Computed values

crystal  case  functional  remark  initial-state O 1s binding-energy shift (relative to its element's mean in the defect-free film) [eV]  initial-state O 1s binding-energy shift (relative to the same atom without the defect) [eV]
amorphous Ga-Zn oxide (Ga:Zn = 1:5)  O atom (bonded to 1 Ga and 3 Zn; 2.80 Å from the defect) at an O vacancy (charge +2; the missing O was bonded to 1 Ga and 3 Zn; nearest metals Zn at 2.1 Å, Zn at 2.2 Å, Zn at 2.3 Å, Ga at 2.4 Å and Zn at 3.5 Å)  r2SCAN  not checked against measurements; a learned potential made the glass; includes a lasting rearrangement of the glass; without the cell's charged background, about 0.2 eV higher per unit of positive charge; with the core hole its sign may differ  0.87  0.61
a-In–Ga–Zn–O with cation ratio In:Ga:Zn = 3:2:1  O atom (bonded to 1 In and 2 Ga; 3.38 Å from the defect) at interstitial H (charge +1; as a hydroxyl; nearest metals In at 2.6 Å, Ga at 2.6 Å, In at 2.8 Å, In at 3.1 Å and In at 3.1 Å)  r2SCAN  not checked against measurements; a learned potential made the glass; includes a lasting rearrangement of the glass; without the cell's charged background, about 0.2 eV higher per unit of positive charge; with the core hole its sign may differ  -0.12  -0.25